Simulation summary

PET-MAD (a learned potential) gives O2 on W(110) at +2% strain, with oxygen at 1/4 ML a O2 dissociation barrier of 0.00 eV and a O2 dissociative adsorption energy of -9.48 eV.

PET-MAD (a learned potential) predicts that O2 on Re(0001), with oxygen at 3/8 ML, beside the pair has a O2 dissociation barrier of 0.00 eV and a O2 dissociative adsorption energy of -8.45 eV.

the mean of r2SCAN and BEEF-vdW predicts that O2 on Zr(0001) with 3/8 ML of preadsorbed O away from the pair has a O2 dissociation barrier of 0.00 eV, a O2 dissociative adsorption energy of -11.4 eV and a work function before O2 arrives of 4.13 eV.

r2SCAN (VASP, k points: 12) gives O2 on +6%-strained, adsorbate-free Co(0001) a O2 dissociation barrier of 0.00 eV, a O2 dissociative adsorption energy of -5.90 eV and a work function before O2 arrives of 4.54 eV.

the mean of r2SCAN and BEEF-vdW gives O2 on Au(111) at +2% strain, bare a O2 dissociation barrier of 1.3 eV, a O2 dissociative adsorption energy of -0.278 eV and a work function before O2 arrives of 5.33 eV.

PET-MAD (a learned potential) predicts that O2 on -4.5%-strained Os(0001) at an oxygen coverage of 1/2 ML has a O2 dissociation barrier of 0.00 eV and a O2 dissociative adsorption energy of -4.77 eV.

r2SCAN (our DFT code) predicts that O2 on Ru(0001) at +2% strain, with oxygen at 3/4 ML has a O2 dissociation barrier of 0.026 eV, a O2 dissociative adsorption energy of -3.92 eV and a work function before O2 arrives of 6.36 eV.

PET-MAD (a learned potential) gives O2 on -4.5%-strained Tc(0001) at an oxygen coverage of 1/2 ML a O2 dissociation barrier of 0.00 eV and a O2 dissociative adsorption energy of -7.92 eV.

the mean of r2SCAN and BEEF-vdW predicts that O2 on Ir(111), with oxygen at 1/2 ML has a O2 dissociation barrier of 0.48 eV and a O2 dissociative adsorption energy of -1.17 eV.

the mean of r2SCAN and BEEF-vdW gives O2 on Pd(111) precovered with 1/2 ML O a O2 dissociation barrier of 1.9 eV and a O2 dissociative adsorption energy of 0.691 eV.